Computed values

compound  case  theory  remark  result
single Au adatom on clean GaN(10-10)  unreacted with the surface  DFT (PBEsol)  the same calculation in r2SCAN+rVV10 missed its lab check  binding energy relative to the free atom (positive = bound) 2.11 eV
amorphous Si3N4 with 4.3×10¹⁴ cm⁻² NH2 and 4.3×10¹⁴ cm⁻² NH  reaction Hf(NMe2)4 → HfC8H24N4* (in which the surface's N-Si bond parts; Hf(NMe2)4 = tetrakis(dimethylamido)hafnium), 1.16 nm² cell  ωB97M-V//r2SCAN+rVV10  not checked against measurements; its edge-sharing tetrahedra may be unusually reactive; one patch of a glass that a learned potential made; other bonds change too; the slab has a lower form  reaction energy from the separated reactants to the adsorbed products, with the surface annealed -2.21 eV
amorphous phase of InGaZnO4 (3 K/ps quench)  H atom (neighbours Ga at 1.64 Å (which has 4 O), Zn at 1.84 Å (4 O); nearest O at 2.45 and 2.48 Å) at interstitial H (charge -1; as H on metal; nearest metals Ga at 1.6 Å, Zn at 1.8 Å, Zn at 2.5 Å, Ga at 2.6 Å and Zn at 2.7 Å)  HSE06 on r2SCAN geometries  such values missed their lab check, which had only other elements; a learned potential made the glass; usually not the lowest form at this charge  electric quadrupole coupling constant C_Q of the ²H nucleus 0.055 MHz; EFG asymmetry parameter η 0.53
CuAu-ordered Ga0.5Al0.5As  Cu substitutional on Al, an ordered alloy  r2SCAN with HSE06 band edges + a polaron self-interaction correction  less sure for a partly filled d or f shell; may be too deep; this method missed its lab check  trap level E_t − E_v (-1/-2) 1.03 eV; trap depth E_c − E_t (-1/-2) 0.82 eV